Within PBE+D3(BJ), TaWS₂Se₂ (space group P3m1) (at 2 GPa) is found to have a calculated bandgap energy of 0.0 eV.
CuGaW₂O₈ (space group C2/c) (-2% biaxial strain in the (100) plane) was studied in r2SCAN meta-GGA, where its calculated bandgap energy equals 0.9 eV.